Calculated properties

Ta on Hf's site in HfZrO4 in Pc (net spin 0 μB at charge -3 and 1 μB at charge -4) was studied in DD-r2SCAN (remark: the host also self-traps holes; such values missed their lab check), where its vertical emission energy for recombination of a valence band hole with the defect in charge state -4 equals 4.59 eV. Within LAK on r2SCAN geometries, an In atom (bonded to 4 O; to 5 O without the defect; 3.94 Å from the defect) at an O vacancy with one H 2.2 Å away (charge -1; as H on metal; the missing O was bonded to 2 Ga and 1 Zn; the metals nearest to the vacant site are Ga at 1.6 Å, Zn at 1.7 Å, Ga at 2.7 Å, Zn at 3.1 Å and Zn at 3.2 Å) in In-Ga-Zn oxide (amorphous, 1:1:2 metal atomic ratio) (remark: such values missed their lab check, which had only other elements; a learned potential made the glass; metals trap two of the electrons, and in HSE06 such forms are almost never as stable as charge +1; includes a lasting rearrangement of the glass) is found to have a nuclear quadrupole interaction constant C_Q(¹¹⁵In) of -313 MHz. Within DD-PBE0 on HSE06 geometries, an interstitial Cu atom next to N replacing O (Cu_i–N_O) in alpha-aluminum oxide (charge +2, spin 1, about C1 symmetry, nucleus: O with 4 Al at 1.90 to 2.09 Å and 1 Cu at 1.94 Å, 1.94 Å from the atom with the most spin, mean of 2 alike) (remark: the sign means little, as η is near 1) is found to have a ¹⁷O NQCC of 2.61 MHz. Within DD-RSH-CAM, substitutional cerium in Ge is found to have a nearest-neighbour Ce–Ge distance, charge state +1 of 2.80 Å, a Ce off-site displacement, q = +1 of 1.30 Å, a nearest-neighbour Ce–Ge distance, charge state 0 of 2.82 Å, a Ce off-site displacement, q = 0 of 1.29 Å, a nearest-neighbour Ce–Ge distance, charge state -1 of 2.81 Å and a Ce off-site displacement, q = -1 of 1.26 Å. inward migration of atomic nitrogen at the (10-11) surface of ruthenium (nitrogen at 1.5 atoms per nm², moving from its lowest energy minimum at depths up to 2.15 Å to its lowest at depths of 2.15 to 4.3 Å) was studied in rev-vdW-DF2 + harmonic transition-state theory (remark: this method missed its lab check), where its log₁₀ rate constant (s⁻¹) at 200 °C equals -6.4, its log₁₀ rate constant (s⁻¹) at 300 °C equals -3.0 and its log₁₀ rate constant (s⁻¹) at 400 °C equals -0.6. Within r2SCAN with semicore states, a Zn atom (bonded to 4 O at 1.92 to 2.04 Å) in In-Ga-Zn oxide (amorphous, 2:1:3 metal atomic ratio) (quenched sample no. 7, free of defects) (remark: such values missed their lab check; a learned potential made the glass) is found to have a ⁶⁷Zn NQCC (C_Q) of 20.0 MHz. Ga diffusion via vacancies in niobium monocarbide (NbC) in Fm-3m (replacing carbon, with a carbon-site vacancy as its partner) was studied in PBEsol on r2SCAN geometries (remark: not checked against measurements; the ideal crystal is unstable in this method; activation energies built on it missed their lab check), where its barrier to long-range 3D migration equals 2.82 eV and its energy of the highest solute–vacancy exchange transition state above the lowest-energy solute–vacancy pair equals 2.82 eV. The band of the antisymmetric Si-N stretch of N bonded to Hf and two Si (one mode per cell) at the reacting site after the step N-HfCl3* + N2H4 → N-HfCl2(NHNH2)* + HCl (earlier: HfCl4 binds at N-H and loses Cl as HCl) on β-Si3N4(0001) surface terminated with 6.0 NH2 and 6.0 NH per nm² (A_cell = 1.5 nm²) was studied in r2SCAN+rVV10 (remark: the product may have lower forms), where its average bond length for the stretching mode equals 1.699 Å, its longitudinal Cartesian force constant between the bonded atoms equals 19.9 eV/Å² and its share of the assigned vibration in the band equals 66 %. Within HSE06, In migration by the interstitial mechanism in zinc-blende AlAs in F-43m (path: the lowest for long-range travel, charge +1) (remark: a rival form or path lies close; not checked against measurements) is found to have a volume of migration, defined as +∂E_m/∂p of -1.7 Å^3, a minimum ∂E_m/∂ε_biax over orientations, (001) plane, tensile strain positive of -4 meV/%, a dE_m/dε for in-plane biaxial strain, (001) plane (ε > 0 in tension, max. over orientations) of 33 meV/%, a minimum strain derivative of the migration barrier over orientations, uniaxial stress along [110] (tensile strain positive) of -29 meV/% and a largest (most positive) strain coefficient of the migration energy among orientations, under uniaxial tension along [110] of 45 meV/%. the dissociation of adsorbed SiF3 into adsorbed SiF2 and F on Mo/Si-terminated tetragonal MoSi2(110) was studied in optB88-vdW//rev-vdW-DF2 (remark: the same calculation in rev-vdW-DF2 missed its lab check), where its transition-state energy relative to the adsorbed reactant equals 0.73 eV. AlH2(N(CH3)3)* → AlH(N(CH3)3)* + H* on Al/Ru-terminated RuAl(110) was studied in rev-vdW-DF2 (remark: this method missed its lab check), where its transition-state energy relative to the adsorbed reactant equals 0.02 eV. One He atom in a-La2Si2O7 (at one cell's bottleneck, in a ring of 3 La, 1 Si and 4 O atoms, centred 1.54 Å from the nearest atom of the undisturbed glass, closest contact He to O 2.30 Å) was studied in r2SCAN+rVV10 (remark: not checked against measurements; a learned potential made the glass; bonds of the glass change), where its activation energy of permeability (peak of the lowest-barrier path across the glass, gas-phase reference) equals 0.89 eV, its E_a for diffusion (highest transition state on the easiest route through the glass vs. the most stable site) equals 0.93 eV and its ZPVE contribution to the permeation energy barrier equals 0.06 eV. Sb substituting for Si at the coincidence interface of tetragonal MoSi2(110) with N-terminated wurtzite AlN(000-1) (1 solute per 0.71 nm², 4:9 surface unit cell match, twist angle 0.1°, AlN strain -2.8% and -3.1%) was studied in PBEsol (remark: the same calculation in r2SCAN missed its lab check; an idealized interface, with no sites tried inside the AlN; may depend strongly on the coverage; the conductor would break within itself first; the fracture surfaces are metastable), where its Rice-Wang ΔW_sep per solute, solute retained on the cleaved MoSi2 surface (< 0 embrittling) equals -1.96 eV. Within PBEsol on HSE06 geometries, W on Ga's site in zinc-blende GaAs in F-43m (charge +1, spin 1, about Td symmetry, nucleus: As with 4 Ga at 2.45 to 2.46 Å, 4.72 Å from the atom with the most spin, mean of 12 alike) (remark: the isotropic part lacks core polarization; in a test radical the isotropic part was over 25% off the all-electron value) is found to have an A_iso(⁷⁵As) of 2.40 MHz and an axial component T of the As-75 hyperfine tensor (A∥ = a_iso + 2T) of 0.40 MHz. (111) cleavage through a layer of substitutional Ni on Rh sites in rhodium metal (Rh) in Fm-3m (Γ_Ni = 4.0 nm⁻² (1 per 4 primitive 2D cells), cell charge q = 0, cleaved between atomic planes spaced by 2.19 Å) was studied in r2SCAN+rVV10 on r2SCAN geometries (remark: not checked against measurements; r2SCAN probably overstates the clean faces' magnetism), where its change in the work of rigid separation from the pure host value, per nickel atom equals -0.19 eV, its peak cohesive stress in unrelaxed cleavage, approximated by the stress at r2SCAN's peak-stress opening equals 35.9 GPa and its relative change in cohesive strength vs. the pure crystal (estimated at the r2SCAN peak-stress separation) equals -3.2 %. Within r2SCAN+rVV10, the reaction Fe(acac)* + F* + Sn(acac)2(g) → Fe(acac)2* + SnF(acac)(g) at a top Fe atom (originally bonded to 5 F) on FeF3(01-12) at its fivefold site (1.33 nm² cell) (remark: not checked against measurements; a state may be metastable; crowded by its periodic images) is found to have a reaction energy ΔE for taking up the ligand of 0.08 eV. Within LAK on r2SCAN geometries, a Ga atom (bonded to 4 O; 3.15 Å from the defect) at interstitial H (charge -1; as a hydroxyl; nearest metals In at 2.4 Å, Ga at 2.4 Å, Ga at 2.5 Å, Ga at 2.8 Å and Ga at 3.1 Å) in amorphous oxide of In and Ga in the atomic ratio 1:1 (remark: such values missed their lab check; a learned potential made the glass; it may ionize in a larger cell; metals trap two of the electrons, and in HSE06 such forms are almost never as stable as charge +1) is found to have a ⁷¹Ga quadrupolar coupling constant C_Q of 16.0 MHz. Within PBEsol, a single W adatom at a B step (with a triangular microfacet) of Zr(0001) (remark: the same calculation in r2SCAN+rVV10 missed its lab check on metal adatoms; one such structure, met by chance) is found to have an atomic adsorption energy with respect to the isolated atom, once incorporated into or reconstructing the surface of -8.444 eV. Si-N cleavage by aqueous HF/HCl in a Si(CH3)2(NH2)-NHSiH3 cluster representing SiCN (with 3 extra water molecules treated explicitly, 1 mol L⁻¹ preassembled etchant, via an associative pathway) was studied in PBE0-D3(BJ)/SMD//B3LYP-D4 (remark: this method missed its lab check; ωB97M-V's Si-N barriers are far below those from measured etch rates), where its Δ‡G at 25 °C (greatest increase from the reactants or any preceding local minimum) equals 40.4 kJ/mol and its log10 of the pseudo-first-order Eyring rate constant per bond in s⁻¹ at 25 °C and 1 mol/L preassociated etchant equals 5.7. Within rev-vdW-DF2, H transfer to the surface, BH2OC(CH3)(CHC(CH3)(O))* → BHOC(CH3)(CHC(CH3)(O))* + H*, on Ir(211) (remark: this method missed its lab check; a bond is so stretched that an adsorbate may be little more than its pieces; a lower, chelated state may have been missed; the path may not begin at the reactant's pose; no saddle, as the path falls straight to the products) is found to have a proposed-path barrier height above the adsorbed initial state of 0.12 eV. Within LC-ωPBE-D3(BJ)/SMD//B3LYP-D4, the solution-phase oxidation by HO2⁻ of the Si–Ge linkage in Si(GeH3)(OH)2–GeH3 (a cluster mimicking SiGe, with water as solvent) (microsolvated by 4 additional H2O, c(etchant) = 1 mol/L, oxidation in multiple steps) (remark: this method missed its lab check) is found to have a free energy of the pre-reaction complex with respect to the isolated reactants at 25 °C of -15.0 kJ/mol, a ΔG of TS1 for Si-O bond formation at 25 °C with respect to the separate reactants of 25.5 kJ/mol, a ΔG_IM relative to the sum of the isolated reactants (adduct intermediate, T = 25 °C) of 7.8 kJ/mol, a ΔG‡ of TS2 measured from the separated reactants at 25 °C (Ge–O formation with Si–Ge and O–O scission and H transfer) of 47.8 kJ/mol and a ΔG of the product complex vs. separated reactants (25 °C) of -479.4 kJ/mol. Ir on In's site in bixbyite In2O3 in Ia-3 (charge +1, spin 1/2, on the In site with 6 O at a mean 2.18 Å, about Ci symmetry, nucleus: O with 1 Ir at 2.01 Å and 3 In at 2.21 to 2.29 Å, 2.01 Å from the atom with the most spin, mean of 2 alike) was studied in r2SCAN on HSE06 geometries, where its ¹⁷O NQCC equals -4.12 MHz and its net unpaired spin inside the atomic Voronoi polyhedron equals 0.049 electrons. Within HSE06 ΔSCF, a Si atom (bonded to 1 O at 1.62 Å, 2 N at 1.70 to 1.78 Å and 1 Cl at 2.07 Å; bonded to the added Cl; 4.1 Å into the amorphous Si4O5N2 from the interface) at a Si dangling bond (backed by two N and one O) with added Cl (charge 0; 4.2 Å into the amorphous Si4O5N2 from the interface) in a stack of Si4O5N2/Si(001) interface (remark: atoms' shifts narrowly missed their lab check; one small model of the interface; the frozen core made Si's shifts 12% too large in test molecules; includes this model's interface dipole) is found to have a Si 2p core-level binding-energy shift ΔE_B from the average peak position inside the pristine silicon of 3.77 eV. Sc replacing Hf next to La replacing Hf (ScHf–LaHf) in monoclinic hafnia in P2_1/c (spin-1/2 center with charge -1 and roughly C1 symmetry) was studied in DD-PBE0 on HSE06 geometries (remark: this charge is never the stable one), where its total net spin on hafnium atoms equals -0.02 electrons, its total net spin on lanthanum atoms equals 0.03 electrons, its total net spin on oxygen atoms equals 1.00 electrons and its total net spin on scandium atoms equals -0.01 electrons.